Zr12P13Se11 [Pmm2, No. 25], (001) surface plane
functional: DFT-r2SCAN
γ_surf: 0.07 J m⁻²

SiO2 in the Theta-1 (TON) structure with 1 CF2 groups at bridging sites
functional: PBE-D4
static dielectric constant: 3.66
H2O binding strength: 37.7 kJ/mol
ρ_calc: 2.02 g/cm^3

C14 CeOs2 [P63/mmc], (10-12) surface
functional: DFT-PBE
work function Φ: 3.30 eV

Pt8In2P [P4/mmm], (001) surface
functional: RPBE
COOH adsorption energy (RPBE): -0.40 eV
DFT-RPBE adsorption energy of COOH relative to that of HCOO: 0.13 eV
HCOO adsorption energy (RPBE): -0.54 eV

RbBa2PdH5 [I4/mcm, No. 140]
functional: DFT-r2SCAN
computed direct gap Eg^dir: 1.40 eV

GaSe, doped with 10^17.5 cm⁻³ Cd, grown at 900 °C with anion share 0.5
functional: r2SCAN
base-10 logarithm of the hole concentration per cm³: 17.10
log10 of the compensating charge density in cm⁻³: 15.39
supersaturation (μ − μ_sat): -0.348 eV

NaHoCl4 [P-1, No. 2]
functional: r2SCAN+rVV10
volume per atom: 24.1 Å3/atom

SrAl2GeO6 [C2/c, No. 15]
functional: DFT-r2SCAN
net magnetic moment μ: 0.00 Bohr magnetons per atom

Zr3Cu4Si6 [I4/mmm, No. 139]
functional: DFT-r2SCAN
crystal density: 5.95 g/cm^3
decomposition energy (negative if stable): -13 meV per atom
cohesive energy: 5.20 eV/atom
total DOS at the Fermi energy: 0.21 per eV per atom

CsPb2Cl9 [P6_3/mmc, No. 194]
functional: G0W0@r2SCAN
computed Eg^G₀W₀: 3.44 eV

Ir3Sn/Ir(111) at +1.2% strain, 150 °C
functional: RPBE harmonic vibrations
C–O stretching frequency of atop CO: 2025 cm-1

La4NiBe [Amm2, No. 38], (001) surface plane
functional: DFT-r2SCAN
γ_surf: 0.63 J m⁻²

KNaMoO4 [Pnma]
functional: DFT-r2SCAN
net magnetic moment μ: 0.00 Bohr magnetons per atom

TlNbO4 [P2/c, No. 13]
functional: r2SCAN+rVV10
volume per atom: 12.7 Å3/atom

SrAlGe [P-6m2, No. 187]
functional: DFT-PBE
crystal density: 4.03 g/cm^3
decomposition energy (negative if stable): -5 meV per atom
cohesive energy: 3.39 eV/atom
total DOS at the Fermi energy: 0.43 per eV per atom

LiZnGa9TeO18 [P3, No. 143]
functional: DFT-r2SCAN
net magnetic moment μ: 0.00 Bohr magnetons per atom